First-principles data

With HSE06+SOC, we obtain for valence-band holes in Mg₂N₃Ta [#12] a highest power factor normalised by the relaxation time at 300 K of 12 ×10¹⁰ W/(m K² s), a highest power factor normalised by the relaxation time at 600 K of 36 ×10¹⁰ W/(m K² s) and a highest power factor normalised by the relaxation time at 900 K of 61 ×10¹⁰ W/(m K² s).
With r²SCAN, we obtain for lithium hexafluorogermanate [#150] (remark: signs depend on the cell's orientation) a second harmonic generation (SHG) coefficient d11 of -0.01 pm/V.
With r²SCAN, we obtain for As₂O₈ScY [#119] (remark: signs depend on the cell's orientation) an ionic contribution to the electro-optic coefficient r13 of 1.33 pm/V and an ionic contribution to the electro-optic coefficient r51 of 1.19 pm/V.
Calculations on conduction electrons in BiF₆In [#148] with r2SCAN+SOC yield a S (300 K, doping 1e+18 cm⁻³) of -634 μV/K, a S (300 K, doping 1e+19 cm⁻³) of -437 μV/K, a S (300 K, doping 1e+20 cm⁻³) of -244 μV/K and a S (300 K, doping 1e+21 cm⁻³) of -87 μV/K.
Calculations on holes in CuAuAl2Te4 [I-4] with r2SCAN+SOC yield a highest power factor normalised by the relaxation time at 300 K of 6.1 ×10¹⁰ W/(m K² s), a highest power factor normalised by the relaxation time at 600 K of 22 ×10¹⁰ W/(m K² s) and a highest power factor normalised by the relaxation time at 900 K of 42 ×10¹⁰ W/(m K² s).
Calculations on Ba₄Ga₃Pt [#25] with r²SCAN yield an electron-phonon resistivity at 300 K of 220.0 micro-ohm cm.
With r²SCAN, we obtain for β-BaHfO₈P₂ an E_form of -3.10 eV atom⁻¹.
With r2SCAN+SOC, we obtain for conduction electrons in BaLaMgO₆Ta [#216] (remark: The electrons are so heavy that they may hop rather than move in bands, which the calculation assumes) a S (300 K, doping 1e+18 cm⁻³) of -827 μV/K, a S (300 K, doping 1e+19 cm⁻³) of -628 μV/K, a S (300 K, doping 1e+20 cm⁻³) of -430 μV/K and a S (300 K, doping 1e+21 cm⁻³) of -235 μV/K.